Crystal; Symmetry; Case; Functional; Atomic volume [Å³ per atom]
CoMnFeRuO₆; #146; -; r2SCAN+U; 10.5
Cs₂LiSiS₄; #12; -; r2SCAN; 30.9
Li5OBr3; P4/mmm; -; PBE; 16.6
Ba₂Ga₃Si; #191; -; r2SCAN; 27.8
zinc-blende cobalt mononitride; -; -; r2SCAN; 9.6
Sr₁₂(O₂)₁₃; #2; -; r2SCAN; 14.7
Cr2Ni3Ga2B2; Cmmm; -; PBE; 10.5
SrNiO3; R-3m; -; r2SCAN; 11.3
CsMn₃Te₄; #3; -; PBE; 37.8
Rb3K3Ag2O2; R-3m; -; r2SCAN+rVV10; 31.2
CsPrSe₂; #166; -; PBE; 35.9
TlLuSn₂S₄; #160; no spin; r2SCAN+rVV10; 25.0